We ran r²SCAN+U on FeNa3O3 (space group P2_1/c) and found that its density of states effective mass for electrons is 0.55 m_e, its effective DOS N_c (T = 300 K) is 1e+19 cm^-3, its energy distance to the next-lowest conduction band with the same spin orientation is 0.42 eV, its effective mass (holes) is 18 m_e, its density-of-states mass m_d* for holes is 16 m_e and its valence band effective density of states N_v at 300 K is 1.6e+21 cm^-3.
We ran r2SCAN on GaZnScGe (space group Pmmm) and found that its number of 4p electrons per gallium atom in filled states is 2.4, its occupied Ga 4p band center relative to the Fermi level is -3.78 eV, its number of 4s electrons per germanium atom in filled states is 1.5, its occupied Ge 4s band center relative to the Fermi level is -8.73 eV, its number of 4p electrons per germanium atom in filled states is 3.0 and its occupied Ge 4p band center relative to the Fermi level is -3.55 eV.